First-principles data

Formula; Case; Method; Remark; Result
parallel-stacked MoSe2-on-WSe2 heterobilayer in the AbA BcB configuration; sites bottom → top, anions uppercase, strained to one lattice, vertical D-field applied and quoted as D/ε_0, + = up, ions fixed; HSE06 on r2SCAN+rVV10 geometries; not checked against measurements; "theoretical band gap under an applied electric field of -2 V/nm 1.534 eV; theoretical band gap under an applied electric field of 0 V/nm 1.712 eV; theoretical band gap under an applied electric field of 2 V/nm 1.826 eV"
3-layer MoS2 with AbA BcB CaC stacking; planes listed from the bottom, A/B/C for anions, vertical displacement field given as D/ε0, positive values point upward, atomic coordinates frozen; HSE06 on r2SCAN+rVV10 geometries; not checked against measurements; "theoretical band gap under an applied electric field of -2 V/nm 1.397 eV; theoretical band gap under an applied electric field of 0 V/nm 1.557 eV; theoretical band gap under an applied electric field of 2 V/nm 1.259 eV"
R-stacked bilayer H-MoTe2 in the AbA BcB configuration; planes listed from the bottom, A/B/C for anions, vertical displacement field given as D/ε0, positive values point upward, atomic coordinates frozen; r2SCAN+rVV10; not checked against measurements; "theoretical band gap under an applied electric field of -2 V/nm 1.064 eV; theoretical band gap under an applied electric field of -1 V/nm 1.149 eV; theoretical band gap under an applied electric field of -0.4 V/nm 1.168 eV; theoretical band gap under an applied electric field of 0 V/nm 1.134 eV; theoretical band gap under an applied electric field of 0.4 V/nm 1.100 eV; theoretical band gap under an applied electric field of 1 V/nm 1.048 eV"